{"formula": "PbSb2Te4", "sg": "R-3m", "case": "sheet, 1 layer", "xc": "r2SCAN", "conduction band minimum below the vacuum level [eV]": 4.21}
{"formula": "zirconium copper silicide Zr3Cu4Si2", "sg": "P31m", "case": "substitutional As on the Si site, substituted fraction x = 1/6", "xc": "SevenNet-0 (machine-learned potential)", "substitutional energy [eV]": -0.33}
{"formula": "W3SeS5", "case": "nanosheet", "xc": "LDA", "remark": "doubtful", "conduction band minimum below the vacuum level [eV]": 4.05}
{"formula": "titanium tantalum silicide TiTaSi4", "sg": "C2", "case": "substitutional Sn on the Si site (site 1 of 4), substituted fraction x = 1/20", "xc": "PBEsol", "substitutional energy [eV]": 1.48}
{"formula": "PdNi2 intermetallic", "sg": "P-3m1", "case": "(11-20)-oriented surface, 4.0 Å slab", "xc": "PBE", "magnetization M [μB per atom]": 0.65}
{"formula": "theta-Al2Cu", "case": "(101)-oriented surface, 9.4 Å slab", "xc": "optB88-vdW", "vacuum work function [eV]": 4.55}
{"formula": "Cd2SSe", "sg": "Pm", "case": "neutral Cd vacancy (site 2 of 8), 32-atom cell", "xc": "PBE", "remark": "doubtful: the moment doesn't fit the electron count, so bands are partly filled on this k-mesh", "M_tot per cell [μ_B]": 1.395, "largest atomic spin magnetic moment [μ_B]": 0.178}
{"formula": "GeSb2Se4", "sg": "R3m", "case": "nanosheet, thickness 1 layer", "xc": "rev-vdW-DF2", "cleaving energy [J m-2]": 0.39}